- surface-bound COOH on silicon-terminated TaSi2(10-12): r2SCAN+rVV10//rev-vdW-DF2 (remark: the same calculation in rev-vdW-DF2 missed its lab check) formation energy relative to H2O(g), CH4(g) and H2(g) 1.27 eV
- 2×1-reconstructed clean Si(001) surface at +3.0% biaxial in-plane strain, reaction Ge (second layer) + Si (top layer) → Ge (top layer) + Si (second layer) (direct exchange between the top two layers; the two bonded atoms swap places directly, with no adatom or vacancy to help), surface supercell of 2.51 nm²: r2SCAN+rVV10 (remark: a bare dimer is flat rather than buckled in some state; on this stretched face a flat dimer may be lower; other bonds change too) ZPE correction to the reaction energy 0.00 eV
- diamond cubic Si (Fd-3m), B on Si's site next to In on Si's site, net spin 1 μB at charge -1 and 0 μB at charge -2: r²SCAN (remark: the pair isn't bound at some charges; from an extrapolated curve; such barriers missed their lab check, and real ones can be far lower) classical hole capture barrier at charge -2 from the configuration coordinate diagram 1.95 eV
- bond scission in SiHI3* yielding SiHI2* + I* on hexagonal MoSi2(10-11) terminated by Si atoms: rev-vdW-DF2 (remark: the saddle is mainly another motion than the bond's breaking; further bonds break past the saddle) d(Si–I) at the transition state for the bond being cleaved 2.49 Å, magnitude of the TS imaginary frequency with the slab atoms held fixed 153 cm⁻¹, q_ads(TS), net Bader charge -0.13 e, ZPVE correction to the forward barrier height -0.07 eV
- HfO2:Y (monoclinic P21/c, 6.25 cat.% Y, compensating V_O at 1.56% of O sites, dopants sequentially filling adjacent cation planes ⊥ polar-phase c axis), fully relaxed Hf30Y2O63 supercell: HSE ε_r^S (static, mean) 16.8, smallest principal static relative permittivity, strain-clamped 14.5, intermediate principal static dielectric constant (strain-clamped) 17.1, maximum principal value of the clamped static dielectric tensor (constant strain) 18.7
- zincblende BP, tantalum-for-boron substitution, neutral charge state, spin moment 2 μ_B, defect density 1×10²⁰ cm⁻³: HSE06 (partly with r2SCAN force constants) + T-matrix and Boltzmann transport (remark: the same calculation in r2SCAN missed its lab check; leaves out scattering by the defect's spin or reorientation; from a small supercell, whose images affect the defect strongly) mean phonon-defect scattering rate at 1.5 THz (mass perturbation only) 1.4 ns⁻¹, mean phonon-defect scattering rate at 2 THz (mass perturbation only) 6.1 ns⁻¹, mean phonon-defect scattering rate at 3 THz (mass perturbation only) 130 ns⁻¹, mean phonon-defect scattering rate at 4 THz (mass perturbation only) 720 ns⁻¹, mean phonon-defect scattering rate at 6 THz (mass perturbation only) 80 ns⁻¹, mean phonon-defect scattering rate at 8 THz (mass perturbation only) 71 ns⁻¹
- the C54 TiSi2(001) / 3.4 O atoms per nm² / C54 TiSi2(001) junction, listed from the bottom up, close-packed rows parallel, with a the shortest axis and c the longest: r²SCAN (remark: this method missed its lab check; an idealized interface; the parted faces rebuild) W_sep (weakest cleavage plane) 2.51 J/m^2
- Ge–Ba pair (neutral atoms, isolated), lowest electronic state found, unrestricted calculation: scalar-relativistic Hartree-Fock (remark: unlike r2SCAN's) 2M_S at R = 0.3 Å 2, 2M_S at R = 0.45 Å 2, 2M_S at R = 2.4 Å 4, 2M_S at R = 2.6 Å 4
- bare Mo(110), reaction [C4H4N]* + Mo(CO)6 → [C4H4N]Mo(CO)5* + CO at a full inhibitor layer of pyrrole (bound by pyrrole → C4H4N* + ½ H2; 4.6 per nm²), 1.54 nm² cell: optB88-vdW//r2SCAN+rVV10 (remark: not checked against measurements) TS energy relative to separated reactants 0.33 eV, surface reaction barrier starting from the adsorbed state 1.03 eV, reaction energy before product desorption, relative to the separated reactants -0.15 eV, reaction energy including product desorption, relative to the separated reactants -0.12 eV
- 4H-SiC (P63mc), B on C's site next to interstitial C, 4H polytype, charge -1, on the C site with 4 Si at 1.89 Å, atom: B with 1 C at 1.45 Å and 2 Si at 1.88 to 1.89 Å, part of the defect: HSE06 ΔSCF on r2SCAN geometries (remark: such values missed their lab check, which had only other elements) B 1s BE shift referenced to the boron-on-silicon defect with charge -1 -2.23 eV
- FeH(CO)⁻ formation through loss of neutral CO in DEA to gaseous FeH(CO)2: r2SCAN-D4//ωB97X-D3(BJ) (remark: not checked against measurements; a ground state's spin is unsure) minimum energy thermochemically required for the reaction at 0 K 0.07 eV
- monoclinic RhBi2, DFT-r2SCAN optimised structure, b_0 < a_0 < c_0: GGA-PBEsol average carrier speed at the Fermi level 5.24 ×10⁵ m/s
- H adsorbed on clean Ir(111), coverage 5.2 nm⁻², cell area 0.76 nm²: r2SCAN+rVV10 N_broken (back bonds, per cell) 0.0
- a-In–Ga–Zn–O with cation ratio In:Ga:Zn = 4:1:1, O atom (bonded to 3 In and 1 Ga at 2.05 to 2.30 Å), defect-free, melt-quenched sample 4: HSE06 on r2SCAN geometries (remark: such values missed their lab check; a learned potential made the glass) ¹⁷O C_Q 2.49 MHz
- monoclinic ZrO2, nitrogen-for-oxygen substitution next to a nitrogen-for-oxygen substitution, charge +3, at a 3-fold site of O, C1 symmetry, local vibrational mode: the only one, mainly a stretch of N-N: RPBE at r2SCAN's lattice (remark: its lab check passed, but had no case like this) harm. freq. 1836 cm⁻¹
- MoP (P-6m2), free-standing 0.83 nm diameter [2-1-10] nanowire, 12 atoms per repeat, as Mo6P6: r²SCAN (remark: not checked against measurements; magnetic here, unlike the bulk, perhaps spuriously) energy per atom relative to the bulk crystal at 0 K 1.051 eV per atom, surface excess energy based on nominal area at 0 K 2.41 J/m^2
- reaction Co(NO)* → Co* + NO* on Si-terminated CoSi2(111) precovered with 2.7 Co per nm², A = 1.12 nm²: r2SCAN+rVV10//rev-vdW-DF2 (remark: this method puts whole depositions too far uphill; may include the slab's own magnetism; the program warned about an electronic state) surface reaction energy ΔE, each adsorbate in its own cell -0.04 eV
- cubic Y2O3 (Ia-3), Li on Y's site, on the 8a site with 6 O neighbours at a mean 2.28 Å: r²SCAN (remark: this charge state isn't settled) QTAIM charge of the Li atom with the defect in the +2 charge state 0.89 e, QTAIM charge of the Li atom with the defect in the +1 charge state 0.90 e, QTAIM charge of the Li atom with the defect in the -2 charge state 0.92 e
- the asymmetric 90° grain boundary (1 -1 0)/(0 0 -1) in D023 Al3Zr: r²SCAN (remark: not checked against measurements) interfacial energy of the grain boundary 1.02 J/m^2
- O⁺ fragment ion production via e⁻ + TaOBr2 → TaBr2 + O⁺ + 2e⁻ in the gas phase: CCSD(T)//ωB97X-D3(BJ) (remark: not checked against measurements; a large triples correction; a ground state's spin is unsure) minimum energy thermochemically required for the reaction at 0 K 21.66 eV
- the intermediate in the aqueous cleavage of the Si-H bond of Si(OSiH3)(SiH3)(OH)-H (a cluster model of silicon with oxygen) by water, 3 further explicit waters, in pure water, associative path; at this point: adduct: ωB97M-V/SMD//B3LYP-D4 Si-H WBO (bond to leaving group) 0.83, partial charge on the central Si from IAO population analysis 1.24 e, leaving H atom charge (IAO) -0.23 e
- hydroxylated monoclinic HfO2(-111) with 2.3 terminal and 2.3 bridging OH per nm², after adsorption of 4.6 HCl per nm², cell area 1.31 nm²: r2SCAN+rVV10 pre-modification mean Bader charge of surface O that becomes bonded to 1 added H -1.30 e, q_O from Bader analysis, averaged over surface O with 1 bonded added H, after modification -1.31 e, average backbond length to Hf before the modification for surface O bound to 1 of the added H (intact backbonds only) 2.144 Å, mean O–Hf back-bond length after modification, intact back bonds of surface O bonded to 1 added H 2.232 Å
- Al1 Rh1 (Pm-3m, no. 221), one B atom captured by the Al monovacancy, B with 4 Rh and 1 Al neighbors: PBEsol on rescaled r2SCAN geometries (remark: not checked against measurements) binding energy of interstitial boron to the vacancy excluding ZPE (positive for attraction) 3.01 eV, trapping energy of interstitial boron at the vacancy (positive if trapping is favourable, including r2SCAN zero-point energy) 3.07 eV
- gas-phase dissociation Mo(NtBu)2(NMe2) → Mo(NtBu)(NMe2) + NtBu: r2SCAN-D4//ωB97X-D3(BJ) (remark: not checked against measurements) BDE(0 K) 4.74 eV
- Ag1 Ge1 Sc1 (P-62m, no. 189), geometry optimized at the r²SCAN level: GGA-PBEsol Sharvin conductance per unit area through the (0001) plane 0.139 ×10¹⁵ S/m², Sharvin conductance per unit area through the (10-10) plane 0.0786 ×10¹⁵ S/m², Sharvin conductance per unit area through the (11-20) plane 0.0774 ×10¹⁵ S/m², Sharvin conductance per unit area through the (10-11) plane 0.127 ×10¹⁵ S/m²
- gas-phase reaction ScCl2 → ScCl + Cl: a collision-limit estimate on ωB97M-V//PBE0-D3(BJ) (remark: not checked against measurements; spin-contaminated; a ground state's spin is unsure) upper bound on log10(k∞/s⁻¹) at 200 °C -38.7, upper bound on log10(k∞/s⁻¹) at 300 °C -29.3, upper bound on log10(k∞/s⁻¹) at 400 °C -22.7
- gaseous YCl2(OEt), name: dichloro(ethoxo)yttrium: ωB97X-D3(BJ) Y partial atomic charge (Hirshfeld) 0.91 e, charge on each chlorine atom by Hirshfeld partitioning -0.33 e, q_Hirshfeld(OEt) -0.26 e
- N1 Ti1 (Fm-3m, no. 225), (111) coherent twin boundary with an anion twin plane: r²SCAN (remark: not checked against measurements) fault energy per unit area 673 mJ/m²
- low-density a-InGaZnO4 model with ρ = 5.24 g·cm⁻³, In atom (with a share of the trapped electrons; neighbours O at 2.08, 2.12 and 2.15 Å; nearest metal In at 2.96 Å; 5.43 Å from the defect) at interstitial H (charge -1; as a hydroxyl; nearest metals Ga at 2.5 Å, In at 2.6 Å, Zn at 2.8 Å, In at 3.0 Å and In at 3.1 Å): HSE06 on r2SCAN geometries (remark: such values missed their lab check, which had only other elements; a learned potential made the glass; metals trap two of the electrons, and in HSE06 such forms are almost never as stable as charge +1) ¹¹⁵In quadrupolar coupling constant C_Q -273 MHz, EFG tensor asymmetry 0.30
- Cd–Ta pair (neutral atoms, isolated), lowest electronic state found, unrestricted calculation: scalar-relativistic Hartree-Fock (remark: unlike r2SCAN's) 2M_S at R = 0.4 Å 3, 2M_S at R = 0.7 Å 5, 2M_S at R = 0.8 Å 5
- elementary step CH3C(O)NCH2* + * → CH3C(O)NCH* + H* on Ru(0001): r2SCAN+rVV10//rev-vdW-DF2 (remark: not checked against measurements) surface reaction energy ΔE, each adsorbate in its own cell -0.09 eV
- amorphous In-Zn oxide (In:Zn = 1:3), O atom (neighbours Zn at 1.89 Å (which has 4 O), Zn at 1.94 Å (4 O), Zn at 1.98 Å (4 O), Zn at 2.08 Å (4 O)), defect-free, quenched sample 2: HSE06 ΔSCF on r2SCAN geometries (remark: not checked against measurements; a learned potential made the glass) O 1s BE shift vs. mean O BE of the defect-free film 0.52 eV